First-principles data

HSE06 run on BiI6KMg (space group P312) finished: electron effective mass = 1.03 electron masses
PBEsol run on In2Ga3P5 (space group Imm2), +1.6% biaxial strain in the (100) plane finished: electron effective mass = 0.07 electron masses
r2SCAN run on Li2NaRh3S6 (space group R-3), +1.6% [0001] uniaxial strain (remark: doubtful) finished: electron effective mass = 0.61 electron masses
r2SCAN run on BeCd5Te6 (space group P3m1), +1.2% (11-20) biaxial strain finished: electron effective mass = 0.11 electron masses
revTPSS run on ilmenite-type zinc metatitanate (remark: doubtful) finished: electron effective mass = 2.96 electron masses
r2SCAN+D3(BJ) run on CdMg2O6Sn3 (space group Cm), shear strain of +4.5% between the [100] and [010] directions finished: electron effective mass = 0.29 electron masses
PBEsol run on Au2GeMgS4 (space group Pmn2_1) finished: electron effective mass = 0.42 electron masses
mBJ run on cubic calcium fluoride finished: electron effective mass = 3.34 electron masses
r2SCAN+D3(BJ)-ATM run on C6H6N4O2 (space group P-1), pressure: 6 GPa (remark: doubtful: the cell isn't fully relaxed) finished: electron effective mass = 1.98 electron masses
HISS+SOC run on C2O6P2S2 (space group C2/c), pressure: 6 GPa finished: electron effective mass = 1.03 electron masses
GLLB-SC run on Ba2Ca2Sb2Se (space group I4/mmm) finished: electron effective mass = 0.30 electron masses
GLLB-SC run on Sr2Ca2Sb2Se (space group I4/mmm), on the lattice of Ba2Ca2Sb2Se finished: electron effective mass = 0.16 electron masses
mBJ run on chalcopyrite copper aluminum disulfide (remark: doubtful: the result may have an error that comes from the set-up or the analysis) finished: electron effective mass = 0.36 electron masses; vs measured: electron mass 0.12 m_e (single crystal, exciton reflectivity analysis)
WC run on Mg2GeO4 (space group Fd-3m) finished: electron effective mass = 0.31 electron masses
HSE06 run on MgAgScSe3 (space group Cm) (remark: doubtful) finished: electron effective mass = 0.33 electron masses
r2SCAN run on CsPZn (space group P-6m2) (remark: doubtful) finished: electron effective mass = 0.22 electron masses
PBEsol run on Cd2TaN3 (space group C2/m), +2.4% uniaxial strain along [100], other dimensions held (remark: doubtful) finished: electron effective mass = 0.26 electron masses
HSE06 run on Mg3Zn3S4Te2 (space group P3m1) finished: electron effective mass = 0.21 electron masses
LDA run on ordered Mg0.2Hg0.4Zn0.4S (space group C222_1) finished: electron effective mass = 0.12 electron masses
mTASK run on H8Si (space group I-4m2), pressure: 1 GPa finished: electron effective mass = 1.03 electron masses
r2SCAN run on LaCu2BiO2Te2 (space group Cm) finished: electron effective mass = 0.26 electron masses
rev-vdW-DF2 run on O6Pb3Sn (space group R3) (remark: doubtful: two programs disagree under rev-vdW-DF2) finished: electron effective mass = 0.61 electron masses
WC run on Li2O (lithium oxide) (space group Pnma) finished: electron effective mass = 0.80 electron masses
r2SCAN run on AgMn2GaSe4 (space group I-42m) (remark: not the ground state) finished: electron effective mass = 0.10 electron masses
SG4 run on CsBaBi (space group P4/nmm), at 3 GPa (remark: doubtful) finished: electron effective mass = 0.92 electron masses
LDA+U run on Cu2GaAlS2Se2 (space group C2) finished: electron effective mass = 0.14 electron masses
HSE12 run on C2F2O4Xe (space group C2/m), -4.5% (100) biaxial strain finished: electron effective mass = 2.43 electron masses
PBEsol run on Br2CuFeI2 (space group P1), +2% (001) biaxial strain finished: electron effective mass = 4.08 electron masses
HSE06 run on BrCl2IPtRb2 (space group Amm2) finished: electron effective mass = 0.67 electron masses
SCAN run on Al2NaO6Ta (space group R-3) (remark: doubtful) finished: electron effective mass = 1.90 electron masses
LDA run on hexagonal boron nitride, -4.5% (0001) biaxial strain finished: electron effective mass = 0.49 electron masses
LDA run on C16H8F4I2N2O2 (space group P-1) finished: electron effective mass = 1.61 electron masses